First-principles data

SrLu2O4 (Pnma), at 300 K by DFT-r2SCAN -> median velocity of phonons carrying heat along the best-conducting direction 2.0 km/s, median τ of heat-carrying phonons along the κ_max direction 6.9 ps